Calculated properties

crystal & case & method & remark & result \\
\hline
O vacancy near the interface of a SiO2 layer on the polar faces of GaN & 2.8 Å into the amorphous SiO2 from interface 2, the N face, (000-1), of GaN against SiO2, total charge 0, reaction: Si-Si + H2 → Si-H + H-Si & r²SCAN+rVV10 & one path at one site in one model; not checked against measurements & initial-state energy on the reaction path, measured from the bare neutral site and isolated H2 -0.10 eV; ETS − E(site⁰) − E(H2, gas) 1.00 eV; energy of the reaction-path end point relative to the neutral site and H2 at infinite separation -1.76 eV \\
regular Si-O bond near the interface of SiO2 on relaxed Si0.25Ge0.75(001) & 2.1 Å into the amorphous SiO2 from interface 1, total charge 0, reaction: among the atoms of Si-O + H2, a step that breaks Si-O and H-H and forms Si-H and O-H & r²SCAN+rVV10 & one path at one site in one model; not checked against measurements & initial-state energy on the reaction path, measured from the bare neutral site and isolated H2 -0.10 eV; energy of the reaction-path end point relative to the neutral site and H2 at infinite separation 1.81 eV \\
an O vacancy near the interface of Al-doped HfO2/SiO2 on Si(001) & 2.3 Å into the amorphous SiO2 from interface 2, the first interface of SiO2 with HfO2, total charge 0, reaction: Si-Si + H2 → Si-H + H-Si & RPBE & one path at one site in one model; not checked against measurements & initial-state energy on the reaction path, measured from the bare neutral site and isolated H2 0.41 eV; ETS − E(site⁰) − E(H2, gas) 2.25 eV; energy of the reaction-path end point relative to the neutral site and H2 at infinite separation -0.18 eV \\
regular Si-O bond near the interface of nitrided SiO2 on Si0.75Ge0.25(110) strained to Si & 0.0 Å into the amorphous SiO2 from interface 1, total charge 0, reaction: among the atoms of Si-O + H2, a step that breaks H-H and forms Si-H and O-H & HSE06 & one path at one site in one model; not checked against measurements & initial-state energy on the reaction path, measured from the bare neutral site and isolated H2 0.54 eV; energy of the reaction-path end point relative to the neutral site and H2 at infinite separation 1.69 eV \\
regular Al-O bond near the interface of orthorhombic HfO2(100) on amorphous Al2O3 & 1.1 Å into the amorphous Al2O3 from interface 1, total charge 0, reaction: Al-O + H2 → Al-H + H-O & RPBE & one path at one site in one model; may include a change elsewhere in the stack; not checked against measurements & initial-state energy on the reaction path, measured from the bare neutral site and isolated H2 2.36 eV; energy of the reaction-path end point relative to the neutral site and H2 at infinite separation 2.48 eV \\
an O vacancy near the interface of amorphous SiO2 on amorphous InGaZnO4 (model 2) & 0.5 Å into the amorphous InGaZnO4 from interface 2, total charge 0, reaction: the O vacancy + H2 → 2 H on its cations & r2SCAN & one path at one site in one model; not checked against measurements & initial-state energy on the reaction path, measured from the bare neutral site and isolated H2 0.35 eV; ETS − E(site⁰) − E(H2, gas) 1.51 eV; energy of the reaction-path end point relative to the neutral site and H2 at infinite separation -0.65 eV \\
normal Si-O bond close to the Si(001)/SiO2 interface & 0.5 Å into the Si from interface 1, total charge 0, reaction: Si-O + H2 → Si-H + H-O & RPBE & one path at one site in one model; not checked against measurements & initial-state energy on the reaction path, measured from the bare neutral site and isolated H2 0.41 eV; ETS − E(site⁰) − E(H2, gas) 2.37 eV; energy of the reaction-path end point relative to the neutral site and H2 at infinite separation 1.39 eV \\
near-interfacial V_O in model 2 of an amorphous HfO2/SiO2 bilayer, both layers amorphous & 2.6 Å into the amorphous HfO2 from interface 1, total charge 0, reaction: the O vacancy + H2 → 2 H on its cations & RPBE & one path at one site in one model; not checked against measurements & initial-state energy on the reaction path, measured from the bare neutral site and isolated H2 1.05 eV; ETS − E(site⁰) − E(H2, gas) 1.61 eV \\
normal Hf-O bond in the near-interface region of HfO2 on GaAs(110) & 1.8 Å into the amorphous HfO2 from interface 1, the upper (110) face of GaAs against HfO2, total charge 0, reaction: Hf-O + H2 → Hf-H + H-O & RPBE & one path at one site in one model; the reactants have a lower arrangement; not checked against measurements & initial-state energy on the reaction path, measured from the bare neutral site and isolated H2 0.94 eV \\